compound  symmetry  system  measured  functional  remark  result
Hf5AuB8Bi  P3m1  -  -  DFT (r2SCAN)  -  mean surface energy of the equilibrium shape 0.82 J/m²; share of the equilibrium shape on its main form of face 78 %; flatness of the equilibrium shape 6.39; elongation of the equilibrium shape 1; sphericity of the equilibrium shape 0.55; formation energy of a 5 nm particle -0.733 eV per atom
Y2HfN2Se2  I41/acd  face: (0 0 1)  -  DFT (r2SCAN)  -  mean surface energy of the equilibrium shape 0.44 J/m²; share of the equilibrium shape on its main form of face 70 %; flatness of the equilibrium shape 4.25; elongation of the equilibrium shape 1; sphericity of the equilibrium shape 0.64; formation energy of a 5 nm particle -1.916 eV per atom
BaMg3Al2Si2O10F2  P-1  -  -  DFT (r2SCAN)  -  mean surface energy of the equilibrium shape 0.94 J/m²; share of the equilibrium shape on its main form of face 48 %; flatness of the equilibrium shape 2.17; elongation of the equilibrium shape 1.01; sphericity of the equilibrium shape 0.78; formation energy of a 5 nm particle -3.235 eV per atom
Nd2B2C2TeSe  Aea2  -  -  r2SCAN+rVV10  -  mean surface energy of the equilibrium shape 0.57 J/m²; share of the equilibrium shape on its main form of face 66 %; flatness of the equilibrium shape 4.66; elongation of the equilibrium shape 1.01; sphericity of the equilibrium shape 0.65; formation energy of a 5 nm particle -0.871 eV per atom
Hf12HgTl2Pb4B6Bi3  P-6m2  -  -  r2SCAN+rVV10  -  mean surface energy of the equilibrium shape 0.69 J/m²; share of the equilibrium shape on its main form of face 72 %; flatness of the equilibrium shape 4.76; elongation of the equilibrium shape 1
LaPd2  I4/mmm  -  -  DFT (r2SCAN)  -  mean surface energy of the equilibrium shape 1.03 J/m²; share of the equilibrium shape on its main form of face 30 %; flatness of the equilibrium shape 1.39; elongation of the equilibrium shape 1; sphericity of the equilibrium shape 0.92; formation energy of a 5 nm particle -0.649 eV per atom
LiTaO2  R-3m  -  -  DFT (r2SCAN)  -  mean surface energy of the equilibrium shape 1.70 J/m²; share of the equilibrium shape on its main form of face 39 %; flatness of the equilibrium shape 1.6; elongation of the equilibrium shape 1; sphericity of the equilibrium shape 0.89; formation energy of a 5 nm particle -2.426 eV per atom
FeNi3  Cmmm  -  -  DFT (r2SCAN)  -  mean surface energy of the equilibrium shape 2.34 J/m²; flatness of the equilibrium shape 1; elongation of the equilibrium shape 1.02; sphericity of the equilibrium shape 0.93; formation energy of a 5 nm particle 0.113 eV per atom
germanium (Ge)  P2/m  -  Ge (Fd-3m): surface energy 1.06 J/m² ({111} implied)  r2SCAN+rVV10  -  mean surface energy of the equilibrium shape 1.00 J/m²; share of the equilibrium shape on its main form of face 37 %; flatness of the equilibrium shape 1.45; elongation of the equilibrium shape 1.05; sphericity of the equilibrium shape 0.90; formation energy of a 5 nm particle 0.237 eV per atom
NiCr2Te3  R-3c  -  -  DFT (r2SCAN)  with most of the surface rearranged  mean surface energy of the equilibrium shape 0.30 J/m²; flatness of the equilibrium shape 1.22; elongation of the equilibrium shape 1; formation energy of a 5 nm particle -0.205 eV per atom
Sc2B3C  P6/mmm  -  -  DFT (r2SCAN)  -  mean surface energy of the equilibrium shape 2.45 J/m²; flatness of the equilibrium shape 1; elongation of the equilibrium shape 1.05; sphericity of the equilibrium shape 0.93; formation energy of a 5 nm particle -0.639 eV per atom
K2La4O4Te3  I4/mmm  -  -  DFT (r2SCAN)  -  mean surface energy of the equilibrium shape 0.29 J/m²; share of the equilibrium shape on its main form of face 68 %; flatness of the equilibrium shape 4.7; elongation of the equilibrium shape 1; sphericity of the equilibrium shape 0.65; formation energy of a 5 nm particle -2.673 eV per atom